Compound; Case; Functional; Remark; Result
amorphous In-Ga-Zn oxide (In:Ga:Zn = 2:3:1); "O atom (bonded to 2 In, 1 Ga and 1 Zn; to 2 In and 1 Zn without the defect; 3.14 Å from the defect) at an O vacancy (charge +2; the missing O was bonded to 3 In; nearest metals In at 2.2 Å, In at 2.4 Å, In at 2.7 Å, Ga at 2.8 Å and Zn at 3.3 Å)"; HSE06 on r2SCAN geometries; "such values missed their lab check; a learned potential made the glass; the sign means little, as η is near 1"; ¹⁷O C_Q -3.05 MHz
amorphous In-Zn oxide (In:Zn = 1:5); "O atom (bonded to 3 Zn; to 4 Zn without the defect; 1.54 Å from the defect) at interstitial H (charge +1; as a hydroxyl; nearest metals Zn at 2.2 Å, Zn at 2.4 Å, Zn at 2.5 Å, Zn at 2.6 Å and Zn at 3.0 Å)"; LAK on r2SCAN geometries; "such values missed their lab check; a learned potential made the glass; includes a lasting rearrangement of the glass; the sign means little, as η is near 1"; ¹⁷O C_Q -2.23 MHz
amorphous indium gallium zinc oxide with an atomic ratio of In:Ga:Zn = 2:1:1; "O atom (bonded to 1 In, 1 Ga and 2 Zn; to 1 In, 1 Ga and 1 Zn without the defect; 3.56 Å from the defect) at interstitial H (charge -1; as H on metal; nearest metals Ga at 1.6 Å, In at 2.6 Å, Ga at 2.7 Å, Zn at 2.7 Å and Ga at 2.8 Å)"; HSE06 on r2SCAN geometries; "such values missed their lab check; a learned potential made the glass; usually not the lowest form at this charge"; ¹⁷O C_Q -2.27 MHz
amorphous InGaO_x (In/Ga = 3/1); O atom (bonded to 4 In at 2.11 to 2.31 Å), melt-quench model no. 5, without defects; LAK on r2SCAN geometries; "such values missed their lab check; a learned potential made the glass"; ¹⁷O C_Q -2.14 MHz
amorphous In-Ga oxide (In:Ga = 2:1); O atom (bonded to 3 In at 2.04 to 2.09 Å), defect-free, quenched sample 8; LAK on r2SCAN geometries; "such values missed their lab check; a learned potential made the glass"; ¹⁷O C_Q 4.78 MHz
amorphous GaZnO_x (Ga/Zn = 1/1); "O atom (bonded to 2 Ga and 1 Zn; 2.55 Å from the defect) at interstitial H (charge +1; as a hydroxyl; nearest metals Zn at 2.3 Å, Zn at 2.4 Å, Zn at 2.4 Å, Zn at 2.6 Å and Ga at 3.6 Å)"; HSE06 on r2SCAN geometries; "such values missed their lab check; a learned potential made the glass"; ¹⁷O C_Q 5.42 MHz
amorphous In-Ga-Zn oxide (In:Ga:Zn = 1:2:1); O atom (bonded to 1 In, 1 Ga and 1 Zn at 1.78 to 2.02 Å), defect-free, quenched sample 6; r2SCAN with semicore states; "such values missed their lab check; a learned potential made the glass"; ¹⁷O C_Q 6.10 MHz
amorphous indium gallium zinc oxide with an atomic ratio of In:Ga:Zn = 1:3:6; "O atom (bonded to 1 Ga and 3 Zn; 3.44 Å from the defect) at interstitial H (charge +1; as a hydroxyl; nearest metals Zn at 2.3 Å, Zn at 2.4 Å, Zn at 2.8 Å, Zn at 2.9 Å and In at 2.9 Å)"; DFT (r2SCAN); "such values missed their lab check; a learned potential made the glass"; "¹⁷O C_Q -2.13 MHz; EFG asymmetry parameter η 0.41"
a-InGaZnO4 cooled at a rate of 3 × 10¹² K/s; "O atom (neighbours Ga at 1.93 Å (which has 4 O), Zn at 1.93 Å (4 O), In at 2.10 Å (5 O), Zn at 2.34 Å (5 O); H at 2.04 Å; 1.78 Å from the defect) at an O vacancy with one H 3.7 Å away (charge -1; as H on metal; the missing O was bonded to 1 In, 1 Ga and 2 Zn; the metals nearest to the vacant site are Ga at 1.2 Å, Ga at 1.7 Å, Ga at 2.8 Å, Zn at 3.0 Å and In at 3.3 Å)"; LAK on r2SCAN geometries; "such values missed their lab check; a learned potential made the glass; it may ionize in a larger cell; metals trap two of the electrons, and in HSE06 such forms are almost never as stable as charge +1"; "¹⁷O C_Q 3.78 MHz; EFG asymmetry parameter η 0.65"
amorphous indium gallium zinc oxide with an atomic ratio of In:Ga:Zn = 3:1:1; O atom (bonded to 2 In and 2 Zn at 1.94 to 2.32 Å), melt-quench model no. 5, without defects; LAK on r2SCAN geometries; "such values missed their lab check; a learned potential made the glass"; ¹⁷O C_Q -1.79 MHz
amorphous Ga-Zn oxide (Ga:Zn = 1:5); O atom (bonded to 1 Ga and 3 Zn at 1.86 to 2.20 Å), defect-free, quenched sample 5; r2SCAN with semicore states; "such values missed their lab check; a learned potential made the glass"; ¹⁷O C_Q -2.56 MHz
amorphous indium gallium zinc oxide with an atomic ratio of In:Ga:Zn = 1:4:1; "O atom (bonded to 1 In, 1 Ga and 1 Zn; 3.18 Å from the defect) at an O vacancy (charge 0; the missing O was bonded to 1 Ga and 2 Zn; nearest metals Zn at 1.5 Å, Ga at 1.7 Å, Zn at 1.9 Å, Ga at 3.2 Å and In at 3.6 Å)"; DFT (r2SCAN); "such values missed their lab check; a learned potential made the glass; includes a lasting rearrangement of the glass"; "¹⁷O C_Q 3.83 MHz; EFG asymmetry parameter η 0.56"
amorphous In-Zn oxide (In:Zn = 5:1); O atom (bonded to 3 In and 1 Zn at 1.91 to 2.26 Å), defect-free, quenched sample 6; r2SCAN with semicore states; "such values missed their lab check; a learned potential made the glass"; ¹⁷O C_Q -1.82 MHz
amorphous indium gallium zinc oxide with an atomic ratio of In:Ga:Zn = 4:1:1; "O atom (bonded to 4 In; 3.12 Å from the defect) at an O vacancy with one H 3.7 Å away (charge -1; as H on metal; the missing O was bonded to 4 In; the metals nearest to the vacant site are Ga at 1.7 Å, In at 1.7 Å, In at 1.8 Å, In at 3.2 Å and Zn at 3.6 Å)"; LAK on r2SCAN geometries; "such values missed their lab check; a learned potential made the glass; it may ionize in a larger cell; metals trap two of the electrons, and in HSE06 such forms are almost never as stable as charge +1"; ¹⁷O C_Q 1.63 MHz
amorphous In-Ga-Zn oxide (In:Ga:Zn = 5:1:3); "O atom (bonded to 2 In, 1 Ga and 1 Zn; 3.59 Å from the defect) at interstitial H (charge -1; as a hydroxyl; nearest metals Ga at 2.3 Å, Zn at 2.4 Å, In at 2.7 Å, Zn at 2.8 Å and In at 2.9 Å)"; DFT (r2SCAN); "such values missed their lab check; a learned potential made the glass; it may ionize in a larger cell; metals trap two of the electrons, and in HSE06 such forms are almost never as stable as charge +1; includes a lasting rearrangement of the glass"; "¹⁷O C_Q 2.39 MHz; EFG asymmetry parameter η 0.63"
amorphous In-Ga-Zn oxide (In:Ga:Zn = 1:3:2); "O atom (bonded to 1 In and 2 Zn; 3.24 Å from the defect) at interstitial H (charge +1; as a hydroxyl; nearest metals Zn at 2.4 Å, In at 2.5 Å, Zn at 2.6 Å, Ga at 2.8 Å and Zn at 3.5 Å)"; HSE06 on r2SCAN geometries; "such values missed their lab check; a learned potential made the glass; the sign means little, as η is near 1"; ¹⁷O C_Q 2.88 MHz
amorphous InZnO_x (In/Zn = 2/1); O atom (bonded to 4 In at 2.12 to 2.21 Å), melt-quench model no. 3, without defects; LAK on r2SCAN geometries; "such values missed their lab check; a learned potential made the glass"; ¹⁷O C_Q 1.76 MHz
amorphous GaZnO_x (Ga/Zn = 1/2); "O atom (bonded to 3 Ga; 2.02 Å from the defect) at an O vacancy (charge 0; the missing O was bonded to 3 Ga; nearest metals Ga at 1.4 Å, Ga at 1.7 Å, Ga at 2.4 Å, Zn at 3.4 Å and Zn at 3.7 Å)"; DFT (r2SCAN); "such values missed their lab check; a learned potential made the glass; includes a lasting rearrangement of the glass"; "¹⁷O C_Q 5.45 MHz; EFG asymmetry parameter η 0.31"
amorphous indium gallium zinc oxide with an atomic ratio of In:Ga:Zn = 10:1:1; "O atom (bonded to 4 In; 2.94 Å from the defect) at an O vacancy (charge 0; the missing O was bonded to 4 In; nearest metals In at 1.7 Å, In at 2.0 Å, In at 2.5 Å, In at 2.9 Å and Zn at 3.7 Å)"; DFT (r2SCAN); "such values missed their lab check; a learned potential made the glass"; "¹⁷O C_Q -2.13 MHz; EFG asymmetry parameter η 0.32"
amorphous indium gallium zinc oxide with an atomic ratio of In:Ga:Zn = 5:1:6; O atom (bonded to 3 In at 2.06 to 2.11 Å), melt-quench model no. 6, without defects; LAK on r2SCAN geometries; "such values missed their lab check; a learned potential made the glass"; ¹⁷O C_Q 4.57 MHz
amorphous In2O3; O atom (bonded to 3 In at 2.03 to 2.15 Å) (the lower in coupling of 2 such), defect-free, quenched sample 7; r2SCAN with semicore states; "such values missed their lab check; a learned potential made the glass"; ¹⁷O C_Q 3.28 MHz
amorphous indium gallium zinc oxide with an atomic ratio of In:Ga:Zn = 2:1:3; O atom (bonded to 3 In and 1 Zn at 2.04 to 2.33 Å), melt-quench model no. 5, without defects; r2SCAN with semicore states; "such values missed their lab check; a learned potential made the glass"; ¹⁷O C_Q -3.77 MHz
amorphous InZnO_x (In/Zn = 1/1); O atom (bonded to 2 In and 2 Zn at 1.96 to 2.23 Å), melt-quench model no. 7, without defects; r2SCAN with semicore states; "such values missed their lab check; a learned potential made the glass"; ¹⁷O C_Q 4.78 MHz
amorphous InZnO_x (In/Zn = 1/2); "O atom (bonded to 1 In and 4 Zn; to 1 In and 3 Zn without the defect; 3.97 Å from the defect) at an O vacancy (charge +2; the missing O was bonded to 2 In and 2 Zn; nearest metals Zn at 2.2 Å, Zn at 2.7 Å, In at 2.8 Å, In at 3.0 Å and Zn at 3.1 Å)"; LAK on r2SCAN geometries; "such values missed their lab check; a learned potential made the glass"; ¹⁷O C_Q -1.25 MHz
amorphous indium gallium zinc oxide with an atomic ratio of In:Ga:Zn = 1:1:2; "O atom (bonded to 3 In and 1 Zn; 3.55 Å from the defect) at an O vacancy with one H 3.7 Å away (charge -1; as H on metal; the missing O was bonded to 2 Ga and 1 Zn; the metals nearest to the vacant site are Zn at 1.4 Å, In at 1.9 Å, Zn at 2.3 Å, Ga at 3.0 Å and Zn at 3.3 Å)"; DFT (r2SCAN); "such values missed their lab check; a learned potential made the glass; metals trap two of the electrons, and in HSE06 such forms are almost never as stable as charge +1"; "¹⁷O C_Q 1.56 MHz; EFG asymmetry parameter η 0.88"
amorphous In-Ga-Zn oxide (In:Ga:Zn = 3:2:1); "O atom (bonded to 2 In and 2 Zn; to 3 In and 1 Zn without the defect; 3.81 Å from the defect) at an O vacancy holding one H (charge -1; as H on metal; the missing O was bonded to 1 In, 1 Ga and 2 Zn; nearest metals Ga at 1.8 Å, Zn at 2.1 Å, In at 2.4 Å, Zn at 2.7 Å and Ga at 3.2 Å)"; DFT (r2SCAN); "such values missed their lab check; a learned potential made the glass; it may ionize in a larger cell; metals trap two of the electrons, and in HSE06 such forms are almost never as stable as charge +1"; "¹⁷O C_Q 2.62 MHz; EFG asymmetry parameter η 0.88"
amorphous Ga-Zn oxide (Ga:Zn = 5:1); "O atom (bonded to 3 Ga; 3.03 Å from the defect) at interstitial H (charge -1; as a hydroxyl; nearest metals Ga at 2.4 Å, Ga at 2.5 Å, Ga at 2.6 Å, Ga at 3.1 Å and Ga at 3.2 Å)"; DFT (r2SCAN); "such values missed their lab check; a learned potential made the glass; metals trap two of the electrons; includes a lasting rearrangement of the glass"; "¹⁷O C_Q 4.50 MHz; EFG asymmetry parameter η 0.45"
amorphous GaZnO_x (Ga/Zn = 2/1); O atom (bonded to 3 Ga at 1.87 to 1.92 Å), melt-quench model no. 6, without defects; LAK on r2SCAN geometries; "such values missed their lab check; a learned potential made the glass"; ¹⁷O C_Q 6.26 MHz
amorphous InGaO_x (In/Ga = 1/5); "O atom (bonded to 3 Ga; 2.76 Å from the defect) at interstitial H (charge -1; as H on metal; nearest metals Ga at 1.5 Å, Ga at 2.7 Å, Ga at 2.9 Å, In at 3.2 Å and Ga at 3.3 Å)"; HSE06 on r2SCAN geometries; "such values missed their lab check; a learned potential made the glass; usually not the lowest form at this charge; includes a lasting rearrangement of the glass"; ¹⁷O C_Q 6.11 MHz
amorphous indium gallium zinc oxide with an atomic ratio of In:Ga:Zn = 3:1:2; "O atom (neighbours Ga at 1.83 Å (which has 4 O), In at 2.11 Å (5 O), Zn at 2.18 Å (4 O), In at 2.33 Å (6 O); 1.65 Å from the defect) at an O vacancy (charge +2; the missing O was bonded to 1 In, 2 Ga and 1 Zn; nearest metals Zn at 2.2 Å, Ga at 2.3 Å, Ga at 2.4 Å, In at 2.5 Å and Zn at 3.4 Å)"; HSE06 on r2SCAN geometries; "such values missed their lab check; a learned potential made the glass"; "¹⁷O C_Q 3.78 MHz; EFG asymmetry parameter η 0.54"
amorphous InZnO_x (In/Zn = 1/3); "O atom (bonded to 4 Zn; 3.11 Å from the defect) at interstitial H (charge -1; as a hydroxyl; nearest metals Zn at 2.5 Å, Zn at 2.6 Å, Zn at 2.7 Å, Zn at 2.7 Å and In at 2.9 Å)"; HSE06 on r2SCAN geometries; "such values missed their lab check; a learned potential made the glass; it may ionize in a larger cell; metals trap two of the electrons, and in HSE06 such forms are almost never as stable as charge +1; includes a lasting rearrangement of the glass; the sign means little, as η is near 1"; ¹⁷O C_Q 2.47 MHz